According to r²SCAN+rVV10, CaAg2Sn (space group Fm-3m) has an enthalpy of formation of -0.3 eV atom⁻¹.
According to WC, LiTaRuGe (space group F-43m) has a hole effective mass m_h* harmonically averaged over directions of 0.579 m₀.
At the DFT (PBEsol) level, Na3PSe3S (space group #160) shows a min. optical phonon freq. at Γ (imag. as negative) of 63.95 1/cm.
According to DFT (PBEsol), Au4CuSn (space group #65) has a volume per atom of 17 A^3/atom.
According to PET-OMat-S (machine-learned potential), NbTiZnIn (space group #99) has a volume per atom of 18 A^3/atom.
At the HSE06 hybrid DFT level, Ba2CdCu (space group #160) shows an average DOS within approximately ±0.2 eV of the Fermi level of 0.771 states/eV per atom and an average Fermi velocity of 4.219 10⁵ m/s.
As measured, RhAs2 (P21/c) has an optical gap of 1.15 eV (powder, 298 K, diffuse reflectance). According to r2SCAN meta-GGA, RhAs2 (space group P21/c) has a calculated energy band gap of 0.4 eV.
According to HSE06 hybrid DFT, CuInSn (space group #186) (using the AuInSn cell parameters) has an average DOS within approximately ±0.2 eV of the Fermi level of 0.417 states/eV per atom.